DFT results

WC predicts that the (100) face of Y2Rh2Au in P4/mbm, tetragonal (7.1 Å film) has a D(E) averaged from about 0.2 eV below to about 0.2 eV above EF of 0.633 states/eV per atom.
r2SCAN predicts that the (10-10) face of Sc2GeSe in R-3m, rhombohedral (4.4 Å film) has a D(E) averaged from about 0.2 eV below to about 0.2 eV above EF of 0.472 states/eV per atom.